Calculated properties

* non-crystalline Ga-Zn oxide of metal composition Ga:Zn = 5:1, O atom (bonded to 3 Ga; 2.62 Å from the defect) at interstitial H (charge +1; as a hydroxyl; nearest metals Ga at 2.3 Å, Ga at 2.4 Å, Zn at 2.4 Å, Ga at 2.7 Å and Ga at 2.8 Å): r²SCAN (remark: such values missed their lab check; a learned potential made the glass) quadrupole coupling C_Q of ¹⁷O 4.30 MHz, field-gradient asymmetry η 0.49
* Cl⁻ + TaCl⁺ ion-pair channel of gas-phase TaCl2 under electron impact: B2GP-PLYP-D3(BJ)//ωB97X-D3(BJ) (remark: not checked against measurements; a ground state's spin is unsure) thermochemical threshold energy at 0 K 9.06 eV
* gas-phase dissociation Cu(acac)(PF3)⁻ → Cu(acac)⁻ + PF3, acac: acetylacetonato: ωB97M-V//ωB97X-D3(BJ) (remark: not checked against measurements) dissociation energy at 0 K 1.29 eV
* W (110), bare, MoO2Cl2 adsorbed on a full inhibitor layer of acetylacetone (enol) (bound by Hacac → C5H7O2* + ½ H2; 2.7 per nm²), slab cell with a surface area of 1.48 nm²: rev-vdW-DF2//r²SCAN+rVV10 (remark: not checked against measurements; it binds more strongly between the inhibitors) molecular adsorption energy (negative if bound) -0.52 eV
* the second intermediate in the aqueous cleavage of the Si-N bond of Si(NH2)3-NHSi(CH3)3 (a cluster model of SiCN) by OH⁻, 3 further explicit waters, etchant at 1 mol/L, associative path; at this point: adduct: ωB97M-V/SMD//B3LYP-D4 Si-N Wiberg bond order (bond to the leaving group) 0.34, intrinsic atomic orbital charge on the central Si 1.71 e, intrinsic atomic orbital charge on the leaving N -0.95 e, Si-O Wiberg bond order (new bond) 0.58
* zinc-blende SiGe, P–vacancy defect pair (PGe–VSi), an ordered alloy, charge -2, spin 1/2, about Cs symmetry, nucleus: Si with 4 Ge at 2.40 Å, 6.24 Å from the atom with the most spin, mean of 2 alike: HSE06 (remark: the isotropic part lacks core polarization) principal ²⁹Si hyperfine value (smallest in size) -5.75 MHz, principal ²⁹Si hyperfine value (middle in size) -6.05 MHz, principal ²⁹Si hyperfine value (largest in size) -8.89 MHz
* the gas-phase dissociation ScFCl2 → ScCl2 + F: r²SCAN-D4//ωB97X-D3(BJ) (remark: not checked against measurements) bond dissociation energy at 0 K 6.84 eV
* zinc-blende silicon carbide, carbon divacancy (VC–VC), 3C polytype, charge +1, spin 1/2, about Cs symmetry, nucleus: Si with 4 C at 1.88 to 1.92 Å, 3.1 Å from the atom with the most spin, mean of 2 alike: r²SCAN on HSE06 geometries net spin on the atom (in its Voronoi cell) 0.005 electrons
* bare anatase TiO2(101), O atom (bonded to H and C, and to Ti of the surface) of intact adsorbed MeOH, coverage 0.86 per nm²: r²SCAN ΔSCF on r²SCAN+rVV10 geometries (remark: not checked against measurements) core-level O 1s binding-energy shift (relative to O bonded to H and C in gaseous MeOH) 0.12 eV, initial-state part of the O 1s shift (relative to O bonded to H and C in gaseous MeOH) 2.11 eV, final-state (screening) part of the O 1s shift (relative to O bonded to H and C in gaseous MeOH) -1.99 eV
* aqueous conversion of [In(NH3)(H2O)5]³⁺ (octahedral, singlet) to [In(NH3)(H2O)6]³⁺ (pentagonal bipyramidal, singlet), water gained or lost referenced to the liquid: ωB97M-V/SMD//B3LYP-D4 with 12 explicit outer waters and a learned potential's vibrations (remark: not checked against measurements; unsure by about 10 kJ/mol) standard Gibbs energy change at 25 °C 20.0 kJ/mol
* breakup of surface-bound SiCl3I into surface-bound SiCl3 and I fragments on (021)-oriented, Si-terminated C49 TiSi2 (crystal axes chosen so that a < c < b): harmonic transition-state theory on RPBE//rev-vdW-DF2 (remark: the reactant is unbound in this method, so this means little) log10 of the forward rate constant in s⁻¹ (200 °C) 8.5, log10 of the forward rate constant in s⁻¹ (300 °C) 9.3, log10 of the forward rate constant in s⁻¹ (400 °C) 9.8
* a 2-atom Al cluster on graphene, lowest flat-lying form: r²SCAN+rVV10 shortest Al-Al distance within the cluster 2.95 Å, shortest distance to a surface C atom 2.50 Å, net Bader charge on the cluster 0.95 e, net Hirshfeld spin moment on the cluster 0.8 μB, adhesion energy against the free cluster frozen in this shape (positive if bound) 0.69 eV
* C2H4 adsorbed on Si-terminated PtSi(011) (axes b < a < c): RPBE//rev-vdW-DF2 (remark: the same calculation in rev-vdW-DF2 missed its lab check on binding energies) harmonic free energy of adsorption at 10 Pa (200 °C) -0.03 eV, harmonic free energy of adsorption at 10 Pa (300 °C) 0.23 eV, harmonic free energy of adsorption at 10 Pa (400 °C) 0.48 eV
* monoclinic HfO2(-111) hydroxylated to 2.3 bridged and 2.3 terminal OH groups/nm², F atom (in C5HF6O2; bonded to C; one of 6 alike) of reacted hexafluoroacetylacetone (enol) (split into C5HF6O2 (on Hf) and H (on O)), adsorbed at an areal density of 0.76/nm²: r²SCAN+rVV10 (remark: other products may be lower) bond length F-C 1.34 Å, height above the adsorbate-free surface's top heavy atom 3.8 Å
* splitting of the silicon model compound SiH2(OH)-Si(OH)3 at the Si-Si bond by the OH⁻ anion in water, 1 M etchant, 3 more waters treated explicitly, associative channel: DLPNO-CCSD(T)/CBS//B3LYP-D4 plus ωB97M-V/SMD solvation (remark: this method missed its lab check) Gibbs energy of the reactant complex relative to the separated reactants (25 °C) -17.0 kJ/mol, Gibbs energy of the first transition state relative to the separated reactants (Si-O forms and 2 H transfers, 25 °C) 20.7 kJ/mol, Gibbs energy of the first intermediate relative to the separated reactants (adduct, 25 °C) 7.7 kJ/mol, Gibbs energy of the second transition state relative to the separated reactants (Si-Si breaks, 25 °C) 39.2 kJ/mol, Gibbs energy of the second intermediate relative to the separated reactants (with the bond broken and a new group on the center, 25 °C) 11.6 kJ/mol, Gibbs energy of the third transition state relative to the separated reactants (H transfer, 25 °C) 14.9 kJ/mol
* dissociation of cyclo[CH(SiCl3)CHCHCHCH]* into cyclo[CH(SiCl2)CHCHCHCH]* and Cl* on the Si-terminated IrSi(011) surface (axes b < a < c): harmonic transition-state theory on r²SCAN+rVV10//rev-vdW-DF2 (remark: the same calculation in rev-vdW-DF2 missed its lab check on barriers; the barrier may be too low, as DFT didn't follow the whole path) log10 of the forward rate constant in s⁻¹ (200 °C) -4.5, log10 of the forward rate constant in s⁻¹ (300 °C) -1.5, log10 of the forward rate constant in s⁻¹ (400 °C) 0.7, log10 of the backward rate constant in s⁻¹ (300 °C, per site at unit coverages) -17.7, log10 of the reaction probability per collision from the gas (300 °C) -1.9
* gas-phase dissociative ionization e⁻ + MoO2(NEt2) → MoO(NEt2)⁺ (rearranged) + O + 2 e⁻: ωB97M-V//ωB97X-D3(BJ) (remark: not checked against measurements) thermochemical threshold energy at 0 K 13.13 eV
* single gold adatom on suspended monolayer GaS without defects, adatom binding site, substrate supercell of 64 atoms: r²SCAN+rVV10 highest filled level relative to the vacuum (on the atom's side) -5.17 eV, lowest empty level relative to the vacuum (on the atom's side) -4.19 eV
* La/Ta-codoped HfO2 in the antipolar Pbca phase, 3.12 cation% La and 3.12 cation% Ta, zero pressure, one Hf30LaTaO64 SQS: PBEsol (remark: not checked against measurements) calculated band gap (counting any defect levels) 3.68 eV
* amorphous Si3N4 with 4.3 NH2 and 4.3 NH per nm², tetrakis(dimethylamido)hafnium adsorbed on a full inhibitor layer of HCOOH (bound by HCOOH + NH2* → CHO2* + NH3; 4.3 per nm²), less one molecule per cell,, 1.16 nm² cell: transition-state theory on rev-vdW-DF2//r²SCAN+rVV10 (remark: not checked against measurements; one patch of a glass that a learned potential made; the slab has a lower form; with estimated vibrations) log10 of the rate constant of molecular desorption in s⁻¹ (150 °C) 12.0
* the gas-phase reaction Ba(NEtMe)2 → BaH(NEtMe) + MeN=CHMe: r²SCAN-D4//PBE0-D3(BJ) (remark: not checked against measurements) reaction enthalpy at 298 K 155.8 kJ/mol
* pristine Si–O bond near the a-SiO2/a-InGaZnO4 interface (structural model 2), 0.8 Å into the amorphous SiO2 from interface 2, total charge 0, reaction: Si-O + H2 → Si-H + H-O: RPBE (remark: one path at one site in one model; not checked against measurements) reaction energy (final less initial state) 0.94 eV
* a-SiO2 with an OH site density of 4.1 sites/nm², reaction O-H* + Hf(MeCp)2Me(OMe) → O-Hf(MeCp)2Me* + MeOH (Hf(MeCp)2Me(OMe) = methoxo(methyl)bis(methylcyclopentadienyl)hafnium) at a full inhibitor layer of trimethoxy(propyl)silane (bound by Si(nPr)(OMe)3 + H* → SiC5H13O2* + CH4O; 2.8 per nm²), supercell area 1.45 nm², p_gas = 10 Pa: transition-state theory on HSE06-D3(BJ)//r²SCAN+rVV10 (remark: not checked against measurements; from a constrained structure, not a true saddle; one patch of a glass that a learned potential made; the slab has a lower form; with estimated vibrations) log10 of the rate constant of the reaction from the adsorbed state in s⁻¹ (250 °C) -33.3
* gaseous AlMe2Cl, name: chlorodimethylaluminium (DMAC): ωB97M-V//ωB97X-D3(BJ) root-mean-square radius of the extra electron's orbital in the relaxed anion 2.3 Å